Calculated properties

We ran r²SCAN+rVV10 on orthorhombic LaRuF7 (space group Cmmm, #65) (remark: the magnetic order is undecided) and found that its largest atomic moment is 1.15 μB, its magnetisation is 0.00 T, its size of the spin polarisation at Fermi level is 0.00 % and its lead of parallel spins over the best other order is -1 meV per magnetic atom.
When orthorhombic YCrS3 (space group Pnma, #62) is calculated with r²SCAN (remark: the magnetic order is undecided), the largest atomic moment is 2.73 μB, the magnetisation is 0.37 T and the lead of parallel spins over the best other order is 0.0 meV per magnetic atom.
When trigonal SrMn(CO3)2 (space group P312, #149) is calculated with r²SCAN+U, the largest atomic moment is 4.31 μB, the magnetisation is 0.00 T and the lead of parallel spins over the best other order is -4 meV per magnetic atom.
We ran r²SCAN on orthorhombic Cu4ZnO3 (space group Pmmm, #47) and found that its largest atomic moment is 0.63 μB, its magnetisation is 0.00 T, its size of the spin polarisation at Fermi level is 0.00 % and its lead of parallel spins over the best other order is -26 meV per magnetic atom.
We ran r²SCAN+U on MgZn4Fe2O8 (space group R3m) and found that its largest atomic moment is 3.76 μB, its magnetisation is 0.00 T and its lead of parallel spins over the best other order is -145 meV per magnetic atom.
When Sc2GaB2 (space group Pmmm) is calculated with r²SCAN (remark: the magnetic order is undecided), the largest atomic moment is 0.17 μB, the size of the spin polarisation at Fermi level is 0.00 % and the lead of parallel spins over the best other order is -2 meV per magnetic atom.
When monoclinic AlTiSe3 (space group C2/m, #12) is calculated with r²SCAN+rVV10 (remark: the magnetic order is undecided), the largest atomic moment is 0.80 μB, the magnetisation is 0.10 T, the size of the spin polarisation at Fermi level is 100 % and the lead of parallel spins over the best other order is 0.0 meV per magnetic atom.
When tetragonal Co3SnSi (space group P4/nmm, #129) is calculated with r²SCAN (remark: the magnetic order is undecided), the largest atomic moment is 1.95 μB, the magnetisation is 0.71 T, the size of the spin polarisation at Fermi level is 37 % and the lead of parallel spins over the best other order is 2 meV per magnetic atom.
We ran r²SCAN on monoclinic Nd2TiVO6 (space group C2/m, #12) (remark: 4f moments left out) and found that its largest atomic moment is 1.89 μB, its magnetisation is 0.00 T and its lead of parallel spins over the best other order is -30 meV per magnetic atom.
We ran r²SCAN on monoclinic Ba2MoSnAs4 (space group P2_1, #4) (remark: the magnetic order is undecided) and found that its largest atomic moment is 1.23 μB, its magnetisation is 0.09 T, its size of the spin polarisation at Fermi level is 20 % and its lead of parallel spins over the best other order is 0.3 meV per magnetic atom.
We ran r²SCAN on NbCoB (space group Pmmn) and found that its largest atomic moment is 1.22 μB, its magnetisation is 0.00 T, its size of the spin polarisation at Fermi level is 0.00 % and its lead of parallel spins over the best other order is -8 meV per magnetic atom.
When tetragonal V2OTe2 (space group I4/mmm, #139) is calculated with r²SCAN+rVV10, the largest atomic moment is 1.28 μB, the magnetisation is 0.00 T, the size of the spin polarisation at Fermi level is 0.00 % and the lead of parallel spins over the best other order is -60 meV per magnetic atom.